Computed values

MS-B86bl predicts that Ba3Cu2AgO6 in C2/m (remark: doubtful: it includes the strain energy of another functional's geometry) has an energy of mixing from BaCuO2 and BaAgO2 in the P4/mmm structure of -7.790 meV/atom. optB88-vdW gives Ba4CaTe5 in R-3m a computed smallest direct gap of 2.045 eV. Stillinger-Weber (force field) predicts that Cd4SSe3 in P3m1 has a volume of 26.9 Å³/atom. GGA-PBEsol gives Bi2O2S in P-3m1 (+1% biaxial strain in the (0001) plane) an energy relative to the unstrained cell of 1.578 meV/atom and a mean in-plane stress, positive in tension of 1.425 GPa. WC predicts that Y3CuZn2 in P-3m1 has a density of states within about 0.2 eV of the Fermi level of 1.036 states/eV per atom. MS0 predicts that Sc2Si in I4/mcm has a density of states within about 0.2 eV of the Fermi level of 1.368 states/eV per atom. HSE06 hybrid DFT predicts that HfW2TiSi4 in Pm (remark: doubtful: it includes the strain energy of another functional's geometry) has an energy of formation of -0.41 eV/atom. r2SCAN meta-GGA gives WTiSi3C5 in P3m1 (-0.8% uniaxial deformation along [11-20]) (remark: doubtful: the cells may differ in a second way, such as a distortion that only some of them made, so their differences needn't come from the stated change) a mean distance to the nearest neighbour of 1.914 Å, a shortest distance from Ti to its first shell of neighbours of 1.975 Å, a longest distance from Ti to its first shell of neighbours of 2.122 Å and a mean transverse strain of 0.253 %. vdW-DF-C09 predicts that Li2BaP2 in I4/mmm (remark: doubtful: the gap is so narrow that the bands may be crossed or inverted) has a computed smallest direct gap of 0.287 eV. TM gives NaCl-type gallium(III) phosphide an energy of formation of -0.05 eV/atom. When GaP (F-43m) is measured, the formation enthalpy is -24 kcal/mol, or -0.52 eV/atom (298 K). GGA-PBEsol gives Sn4ZnPbS2Te4 in Cm a mean electron mass of 0.39 m_e. r2SCAN+SOC predicts that Pd3Zn in Pmmm (using the Rh3Zn cell parameters) (remark: doubtful: the average over energy may be far from the value at the Fermi level itself, and can even change the other way) has a density of states within about 0.2 eV of the Fermi level of 0.720 states/eV per atom. GGA-PBEsol predicts that Co8SnGe in C2/m has a net moment of 0.95 μB/atom. GGA-PBEsol gives Sb3Al2PAs4 in R3m an energy of formation of 0.03 eV/atom. MACE-MPA-0 (machine-learned potential) gives Ba2SiO4 (barium orthosilicate) in Fddd an energy of formation of -3.04 eV/atom. In experiments on Ba2SiO4 (Pnma), the formation enthalpy is -549.03 kcal/mol (298 K). HSE06 hybrid DFT gives famatinite-type In3GaAs4 in I-42m (remark: doubtful: it includes the strain energy of another functional's geometry) an energy of formation of -0.39 eV/atom. DFT-LDA gives TiPtSi in P-62m (remark: doubtful: it includes the strain energy of another functional's geometry) an energy of formation of -1.01 eV/atom. r2SCAN meta-GGA predicts that SrB2SiS6 in P1 has a computed band gap of 3.15 eV. r2SCAN+D3(BJ) gives MgI2 in R-3m a density of 4.476 g/cm³, a mean distance to the nearest neighbour of 2.917 Å, a lattice constant a of 4.149 Å, a lattice constant c of 20.76 Å and a mean distance from the I site to its 3 nearest neighbours of 2.917 Å. Measurements on MgI2 (P-3m1) find a density of 4.43 g/cm³ (observed density). r2SCAN meta-GGA predicts that 4H-Au in P63/mmc has a density of 18.62 g/cm³, a mean distance to the nearest neighbour of 2.917 Å, a lattice constant a of 2.919 Å, a lattice constant c of 9.522 Å and a mean distance from the Au site to its 12 nearest neighbours of 2.918 Å. As measured, Au (fc cubic, Fm-3m) has a density of 19.3 g/cm³ (293 K). r2SCAN meta-GGA gives K2RbBiF6 in R3 ((11-20) biaxial strain, ε = +1%) a static permittivity of 5.9. r2SCANh+SOC predicts that SrInAlTe4 in P4/nbm has a computed smallest direct gap of 1.670 eV. HSE06 hybrid DFT predicts that In6P4SbAs in Cm ((010) biaxial strain, ε = +1.5%) has a computed smallest direct gap of 0.194 eV, an energy relative to the unstrained cell of 5.070 meV/atom and a mean in-plane stress, positive in tension of 2.001 GPa. r2SCAN meta-GGA gives AlGa2B2P5 in R3m (at 1.5 GPa) a volume of 16.6 Å³/atom.